First-principles data

| crystal | symmetry | method | result |
|---|---|---|---|
| Y3ONS2 | C2/m | r²SCAN | average phonon frequency of the Y atoms 177 cm-1; average phonon frequency of the O atoms 412 cm-1; average phonon frequency of the N atoms 484 cm-1; average phonon frequency of the S atoms 228 cm-1 |
| ZrNi2P2 | I4/mmm | r²SCAN | average phonon frequency of the Zr atoms 132 cm-1; average phonon frequency of the Ni atoms 185 cm-1; average phonon frequency of the P atoms 323 cm-1 |
| C9H9Br2CuN2 | C2/m | r²SCAN+rVV10 | average phonon frequency of the N atoms 768 cm-1; average phonon frequency of the H atoms 1663 cm-1; average phonon frequency of the Cu atoms 98 cm-1; average phonon frequency of the C atoms 852 cm-1; average phonon frequency of the Br atoms 94 cm-1 |
| BaPr2ZnO5 | I4/mcm | r²SCAN | average phonon frequency of the Ba atoms 97 cm-1; average phonon frequency of the Pr atoms 146 cm-1; average phonon frequency of the Zn atoms 204 cm-1; average phonon frequency of the O atoms 345 cm-1 |
| MnCr2Se6 | C2/m | r²SCAN+rVV10 | average phonon frequency of the Mn atoms 209 cm-1; average phonon frequency of the Cr atoms 191 cm-1; average phonon frequency of the Se atoms 145 cm-1 |
| CuFeCr4S8 | F-43m | r²SCAN | average phonon frequency of the Cu atoms 134 cm-1; average phonon frequency of the Fe atoms 204 cm-1; average phonon frequency of the Cr atoms 229 cm-1; average phonon frequency of the S atoms 272 cm-1 |
| Cu2FeSiS4 | I-42m | r²SCAN | average phonon frequency of the Cu atoms 122 cm-1; average phonon frequency of the Fe atoms 168 cm-1; average phonon frequency of the Si atoms 374 cm-1; average phonon frequency of the S atoms 284 cm-1 |
| CaAgF3 | Pnma | r²SCAN | average phonon frequency of the Ag atoms 77 cm-1; average phonon frequency of the Ca atoms 238 cm-1; average phonon frequency of the F atoms 228 cm-1 |
| BaCaSn | P4/nmm | r²SCAN | average phonon frequency of the Ba atoms 63 cm-1; average phonon frequency of the Ca atoms 159 cm-1; average phonon frequency of the Sn atoms 88 cm-1 |
| Rb2LiRhBr6 | P-3m1 | r²SCAN+rVV10 | average phonon frequency of the Rb atoms 57 cm-1; average phonon frequency of the Li atoms 254 cm-1; average phonon frequency of the Rh atoms 192 cm-1; average phonon frequency of the Br atoms 108 cm-1 |
| ZnGaCrO4 | Imma | r²SCAN+U | average phonon frequency of the Zn atoms 191 cm-1; average phonon frequency of the Ga atoms 239 cm-1; average phonon frequency of the Cr atoms 329 cm-1; average phonon frequency of the O atoms 488 cm-1 |
| CdGa4Sb4S | R3m | r²SCAN+rVV10 | average phonon frequency of the Cd atoms 91 cm-1; average phonon frequency of the Ga atoms 169 cm-1; average phonon frequency of the Sb atoms 131 cm-1; average phonon frequency of the S atoms 232 cm-1 |
| K2CrH2F8 | P2_1/c | r²SCAN+U | average phonon frequency of the K atoms 122 cm-1; average phonon frequency of the Cr atoms 376 cm-1; average phonon frequency of the H atoms 1571 cm-1; average phonon frequency of the F atoms 281 cm-1 |
| Rb2ScSi4O10F | I4/m | r²SCAN | average phonon frequency of the Rb atoms 91 cm-1; average phonon frequency of the Sc atoms 297 cm-1; average phonon frequency of the Si atoms 603 cm-1; average phonon frequency of the O atoms 502 cm-1; average phonon frequency of the F atoms 258 cm-1 |
| CaS3O10 | P2_1/c | r²SCAN | average phonon frequency of the Ca atoms 192 cm-1; average phonon frequency of the S atoms 666 cm-1; average phonon frequency of the O atoms 515 cm-1 |
| cubic perovskite cesium cadmium fluoride | - | r²SCAN | average phonon frequency of the Cs atoms 70 cm-1; average phonon frequency of the Cd atoms 142 cm-1; average phonon frequency of the F atoms 218 cm-1 |
| strontium nitride (Sr3N2) | R-3 | r²SCAN | average phonon frequency of the Sr atoms 129 cm-1; average phonon frequency of the N atoms 302 cm-1 |
| RbAu3Se2 | P-3m1 | r²SCAN+rVV10 | average phonon frequency of the Rb atoms 59 cm-1; average phonon frequency of the Au atoms 70 cm-1; average phonon frequency of the Se atoms 159 cm-1 |
| TaMn2 Laves phase | - | r²SCAN | average phonon frequency of the Ta atoms 123 cm-1; average phonon frequency of the Mn atoms 224 cm-1 |
| niobium titanium phosphate (TiNb(PO4)3) | R3c | r²SCAN | average phonon frequency of the Ti atoms 328 cm-1; average phonon frequency of the Nb atoms 271 cm-1; average phonon frequency of the P atoms 647 cm-1; average phonon frequency of the O atoms 506 cm-1 |
| Ba3Ge6O9N4 | P3 | r²SCAN | average phonon frequency of the Ba atoms 89 cm-1; average phonon frequency of the Ge atoms 293 cm-1; average phonon frequency of the O atoms 425 cm-1; average phonon frequency of the N atoms 610 cm-1 |
| CaB2S4 | Pbcn | r²SCAN | average phonon frequency of the Ca atoms 130 cm-1; average phonon frequency of the B atoms 641 cm-1; average phonon frequency of the S atoms 261 cm-1 |
| NdMg12 | I4/mmm | r²SCAN | average phonon frequency of the Nd atoms 75 cm-1; average phonon frequency of the Mg atoms 187 cm-1 |
| Cs2NbI2Br4 | I4/mmm | r²SCAN+rVV10 | average phonon frequency 89 cm-1; θ_D (from mean phonon frequency) 170 K; maximum phonon gap 21 cm-1; vibrational zero-point energy 16.5 meV/atom; gravimetric heat capacity at constant volume (298 K) 0.236 J g⁻¹ K⁻¹ |
| NaEuAsS4 | Ama2 | r²SCAN | average phonon frequency of the Na atoms 141 cm-1; average phonon frequency of the Eu atoms 77 cm-1; average phonon frequency of the As atoms 221 cm-1; average phonon frequency of the S atoms 215 cm-1 |
| CoMn2S4 | C2/m | r²SCAN | average phonon frequency of the Co atoms 119 cm-1; average phonon frequency of the Mn atoms 180 cm-1; average phonon frequency of the S atoms 227 cm-1 |
| SrSnTe2 | R-3m | r²SCAN+rVV10 | average phonon frequency of the Sr atoms 106 cm-1; average phonon frequency of the Sn atoms 70 cm-1; average phonon frequency of the Te atoms 84 cm-1 |
| Rb4HgBi2 | R-3m | r²SCAN+rVV10 | average phonon frequency of the Rb atoms 59 cm-1; average phonon frequency of the Hg atoms 63 cm-1; average phonon frequency of the Bi atoms 59 cm-1 |
| BaLaCuTe3 | Pnma | r²SCAN+rVV10 | average phonon frequency of the Ba atoms 78 cm-1; average phonon frequency of the La atoms 105 cm-1; average phonon frequency of the Cu atoms 96 cm-1; average phonon frequency of the Te atoms 99 cm-1 |
| CdZn3Se4 | P-4m2 | r²SCAN+rVV10 | average phonon frequency of the Cd atoms 104 cm-1; average phonon frequency of the Zn atoms 146 cm-1; average phonon frequency of the Se atoms 160 cm-1 |
| Zr2FePdBi2 | I-42d | r²SCAN | average phonon frequency of the Zr atoms 162 cm-1; average phonon frequency of the Fe atoms 209 cm-1; average phonon frequency of the Pd atoms 149 cm-1; average phonon frequency of the Bi atoms 109 cm-1 |
| ScCoGe | Pnma | r²SCAN | average phonon frequency of the Sc atoms 209 cm-1; average phonon frequency of the Co atoms 194 cm-1; average phonon frequency of the Ge atoms 191 cm-1 |